Simulation summary

Compound & Space group & System & measured & Functional & Remark & Ionisation energy [eV] \\
\hline
InGaO3 & R-3 & (0001) surface, 18.8 Å film & - & PBE+D3 & - & 6.27 \\
rhombohedral BN & - & 2D sheet, 1L & - & r²SCAN & - & 6.05 \\
Sn$_2$BiNbO$_6$ & R3 & 2D sheet, 2L & - & HSE06@PBE & doubtful & 5.44 \\
(110) KNaH$_2$ surface & P4/mmm & film thickness 10.3 Å & - & HSE & - & 4.39 \\
(11$\bar{2}$0) Mg$_2$CdZnO$_4$ surface & R3m & film thickness 7.8 Å & - & HSE & - & 6.84 \\
(110) AlN surface & F$\bar{4}$3m & film thickness 6.2 Å & AlN (P63mc): ionisation energy = 9.5 eV (air-exposed epitaxial film, unchanged after sputter and anneal, synchrotron ARUPS) & HSE06@PBE & - & 6.64 \\
(0001) hexagonal Na$_3$P surface & P6$_3$/mmc & film thickness 17.7 Å & - & GGA-PBE & - & 2.67 \\
ZrSSe & P3m1 & 2D sheet, 1L & - & SCAN & doubtful & 6.09 \\
trigonal Te & P3121 & (0001) surface, 5.9 Å film & Te (P3121): ionisation energy = 4.9 eV (sum of gap and electron affinity) & HSE06+D3(BJ) & - & 5.61 \\
InGaSe$_2$ & Pm & 2D sheet, 2L & - & HSE06@PBE & - & 5.90 \\
(100) SnSiO$_4$ surface & P$\bar{4}$2$_1$m & film thickness 6.8 Å & - & DFT-LDA & - & 7.81 \\
(11$\bar{2}$0) trigonal LiNbO$_3$ surface & - & film thickness 10.3 Å & - & AM05 & - & 6.77 \\
(101) Hf$_2$N$_2$O surface & I4/mmm & film thickness 11.2 Å & - & r²SCAN & - & 5.19 \\
(100) SiSn surface & Imm2 & H-terminated 8.4 Å slab & - & vdW-DF-cx & - & 4.63 \\
(0001) Y$_2$O$_3$ surface & R$\bar{3}$c & film thickness 10.0 Å & - & WC & - & 3.47 \\
(100) Li$_2$AgSb surface & Cmcm & film thickness 4.0 Å & - & SCAN & - & 3.06 \\
ScAlN2 & C2/m & (010) surface, 7.6 Å film & - & HSE & - & 4.38 \\
(100) layered perovskite LiLaTiO$_4$ surface & - & film thickness 3.8 Å & - & HSE06+D3(BJ)-ATM & - & 6.78 \\
(010) In$_2$Ga$_2$AlAs$_5$ surface & Cm & film thickness 4.1 Å & - & HSE06@PBE & - & 5.60 \\
(010) ScInN$_2$ surface & C2/m & film thickness 6.4 Å & - & DFT-LDA & - & 4.64 \\
(001) B1 AgCl surface & - & film thickness 21.8 Å & AgCl (Fm-3m): ionisation energy = 7.55 eV (UPS) & r²SCAN & - & 5.64 \\
(11$\bar{2}$0) BaCaGa$_4$P$_4$ surface & P$\bar{3}$m1 & film thickness 7.9 Å & - & r²SCAN & - & 3.38 \\
2H-WSSe & - & 2D sheet, 1L & - & GGA-PBE & doubtful & 5.00 \\
(11$\bar{2}$0) BeGeAs$_2$ surface & R3m & film thickness 7.6 Å & - & revPBE & - & 4.75 \\
Ga$_2$TeSe & R3m & 2D sheet, 3L & - & GGA-PBE & doubtful & 4.46 \\
InGa2AlSb4 & P3m1 & (11-20) surface, 4.4 Å film & - & HSE06+D3(BJ) & - & 5.55 \\
(11$\bar{2}$0) Pb$_4$SnSe$_5$ surface & R$\bar{3}$m & film thickness 8.7 Å & - & DFT-LDA & - & 4.87 \\
α-cadmium(II) sulfate(100) surface & Pmn2$_1$, orthorhombic & 13.2-Å-thick slab & - & PBE+D3 & - & 7.38 \\
3R-MoSSe & R3m & sheet, 1 layer & - & DFT-LDA & doubtful & 6.12 \\
(11$\bar{2}$0) CdZnO$_2$ surface & P3m1 & film thickness 5.2 Å & - & PBEsol+D3(BJ) & - & 5.86 \\
CdI2-type HfSe$_2$ & - & 2D sheet, 4L & - & PBE+D3(BJ) & - & 5.44 \\
(001) AgO surface & P2$_1$/c & film thickness 10.7 Å & - & r²SCAN & - & 5.89 \\